Computed values

When Pt2Cd3 (P-3m1) is calculated with PBEsol, the elastic stiffness coefficient c33 is 239.0 GPa, the elastic stiffness coefficient c44 is 24.45 GPa, the Poisson's ratio from the Hill-averaged bulk and shear moduli is 0.393, the longitudinal sound velocity vl (polycrystalline) is 3.551 km s⁻¹, the transverse elastic wave velocity in the polycrystal is 1.493 km s⁻¹ and the Debye temperature ΘD from the average sound velocity is 187.2 K.
When ScCuSSe (P3m1) is calculated with HSE03, the theoretical minimum direct band gap is 2.145 eV.
When NiPdAgIn (Pmmm) is calculated with MACE-MPA-0 (machine-learned potential), the formation energy from the elements is -0.15 eV atom⁻¹.
When Ca4Ir2PdPtZn2 (Cm) is calculated with optB88-vdW, the electronic DOS in a window of about ±0.4 eV centered on the Fermi energy is 0.375 states/eV per atom.